Simulation summary

Calculations on Y3Mg3IrPd2 [P-62m] with r2SCAN yield a DOS at E_F with SOC of 0.60 per eV per atom.